Computed values

According to r2SCAN, MgIn2SnN4 in I-42m has a net magnetic moment μ of 0.0 Bohr magnetons per atom.
At the r2SCAN+rVV10 level, Sb8Se9S3 in P-1 shows a net magnetic moment μ of 0.0 Bohr magnetons per atom.
According to r2SCAN+U, Ba2Ti5O9 in Pmm2 has a net magnetic moment μ of 0.0 Bohr magnetons per atom.
At the r2SCAN level, Ti3Sn2O10 in Cmm2 shows a net magnetic moment μ of 0.0 Bohr magnetons per atom.
According to r2SCAN+rVV10, Cs4CrSe4 in P42/nmc (remark: the magnetic order is undecided) has a net magnetic moment μ of 0.2 Bohr magnetons per atom.
At the r2SCAN level, Fe6Al2B in Fm-3m shows a net magnetic moment μ of 1.6 Bohr magnetons per atom.
According to r2SCAN, La6TcO12 in R-3 (remark: the magnetic order is undecided) has a net magnetic moment μ of 0.1 Bohr magnetons per atom.
At the r2SCAN level, CdBe2Se3 in Cc shows a net magnetic moment μ of 0.0 Bohr magnetons per atom.
According to r2SCAN, Pb2ZrTiO6 in P4mm has a net magnetic moment μ of 0.0 Bohr magnetons per atom.
At the r2SCAN level, rock-salt TiO shows a net magnetic moment μ of 0.0 Bohr magnetons per atom.
According to r2SCAN+U, Ni2Ge3O8 in P21/c has a net magnetic moment μ of 0.0 Bohr magnetons per atom.
At the r2SCAN level, CaAlSiH in P3m1 shows a net magnetic moment μ of 0.0 Bohr magnetons per atom.